DFT results

Within GW (G0W0 from r²SCAN), AuCuBi₂O₂S₂ [P4̄m2, No. 115] (in the AgCuBi₂O₂S₂ lattice) is found to have a strong-absorption onset (α = 10 μm⁻¹) of 1.794 eV, a R(589 nm) of 35.28 %, a refractive index at 589 nm of 3.748, an extinction coefficient κ (λ = 589 nm) of 0.787, a refractive index at 193 nm of 2.313 and an extinction coefficient κ (λ = 193 nm) of 2.154. Within DFT (r2SCAN), TiNb₆In [Amm2, No. 38] (pressurized to 3 GPa) is found to have a maximum first-shell bond length around titanium of 3.433 angstrom and a relative change in volume ΔV/V_0 of -1.854 %. Within DFT-PBEsol, Pb₄CaTe₅ [R3̄m, No. 166] is found to have a formation enthalpy of -0.6 eV atom⁻¹. MoPd₈ [I4/mmm, No. 139] (+1.5% (001) biaxial strain, out-of-plane dimension fixed) was studied in DFT (r2SCAN), where its average nearest-neighbor distance ⟨d_NN⟩ equals 2.728 angstrom, its shortest Mo nearest-neighbour distance equals 2.739 angstrom and its maximum first-shell bond length around molybdenum equals 2.748 angstrom. Within WC, YNiAu₄ [F4̄3m, No. 216] is found to have a volume per atom of 18 A^3/atom. NaBaVF₆ [P312, No. 149] (+1% (0001) biaxial strain, out-of-plane dimension fixed) was studied in DFT (r2SCAN), where its magnetic moment per atom equals 0.2 Bohr magnetons per atom. Zr₅TaGe₄ [P4/m, No. 83] (+2% (001) biaxial strain, out-of-plane dimension fixed) was studied in DFT (r2SCAN), where its average nearest-neighbor distance ⟨d_NN⟩ equals 2.739 angstrom, its shortest Zr nearest-neighbour distance equals 2.768 angstrom and its maximum first-shell bond length around zirconium equals 2.932 angstrom. Within DFT-PBEsol, SrCaSe4 [P4/nbm] (remark: doubtful: two programs disagree under PBEsol) is found to have an extinction coefficient κ (λ = 589 nm) of 1.092. Within DFT-PBEsol, AgAlPbSe₄ [I4̄, No. 82] (remark: doubtful: the gap is so narrow that the bands may be inverted) is found to have a m_e* of 0.06 m_e. RbYIn2I6 [R3] was studied in hybrid DFT (HSE06), where its calculated band gap equals 3.3 eV. Ni₅LiP [P4/mmm, No. 123] was studied in PET-OMat-S (machine-learned potential), where its volume per atom equals 11 A^3/atom. Within PET-OMat-S (machine-learned potential), Ag₇Ga₂ [P3̄m1, No. 164] is found to have a lowest zone-center optical phonon frequency (negative if imaginary) of 29.94 cm-1. Within DFT-PBEsol, Hf₂FeN [P6₃/mmc, No. 194] is found to have a density of states within about 0.2 eV of the Fermi energy of 0.425 states/eV per atom, a spin polarization near the Fermi level of -2.03 %, a modulus of rigidity (Hill average) of 100.3 GPa, an isotropic Young's modulus in the Voigt–Reuss–Hill (VRH) scheme of 255.6 GPa, an elastic modulus C11 of 339.6 GPa and an elastic modulus C12 of 118.9 GPa. Ti₃Mo₅ [P4/mmm, No. 123] (ε_biax = +2.4% in the (110) plane) was studied in hybrid DFT (HSE06), where its volume per atom equals 16 A^3/atom. Within DFT (r2SCAN), MgPb₃SnS₅ [R3m, No. 160] is found to have a m_e* of 0.28 m_e. Within r²SCAN+D3(BJ), ErSeI [Pmmn, No. 59] (remark: not the ground state) is found to have a maximum atom-resolved spin moment of 2.946 Bohr magnetons. Within DFT (r2SCAN), Pu2C3-type diyttrium tricarbide (pressurized to 16 GPa) is found to have a density of states within about 0.4 eV of the Fermi energy of 0.331 states/eV per atom. Within MGGAC, Nb₄O₅ [P4₂/nmc, No. 137] is found to have a density of states within about 0.4 eV of the Fermi energy of 0.275 states/eV per atom. TaAu₅ [Cmmm, No. 65] was studied in SCAN+rVV10, where its density of states within about 0.2 eV of the Fermi energy equals 0.598 states/eV per atom. Within GFN1-xTB (tight binding), Pt₇Al [Fm3̄m, No. 225] (pressurized to 4 GPa) is found to have a volume per atom of 16 A^3/atom. Within r²SCAN+D3(BJ), TaMo₃SSe₇ [Pm, No. 6] is found to have a mean bond length between the Ta site and its 6 nearest neighbours of 2.542 angstrom. VMoNi₈ [P4/m, No. 83] was studied in HSEsol, where its density of states within about 0.2 eV of the Fermi energy equals 0.567 states/eV per atom. Within hybrid DFT (HSE06), Pt₂Ga [P6₃/mmc, No. 194] (in the Pt₂Al lattice) is found to have a density of states within about 0.2 eV of the Fermi energy of 0.201 states/eV per atom. HfNiC₂ [P4/nmm, No. 129] was studied in DFT-PBEsol, where its density of states within about 0.2 eV of the Fermi energy equals 0.272 states/eV per atom, its modulus of rigidity (Hill average) equals 126.5 GPa, its isotropic Young's modulus in the Voigt–Reuss–Hill (VRH) scheme equals 325.6 GPa, its elastic modulus C11 equals 401.0 GPa, its elastic modulus C12 equals 196.2 GPa and its elastic modulus C13 equals 135.5 GPa.